Simulation summary

With HSE, we obtain for C40 CrSi2 [P6222, no. 180] a phonon thermal conductivity in the direction of highest conductivity at 300 K from HSE06 Boltzmann transport calculations of 34.68 W/(m·K).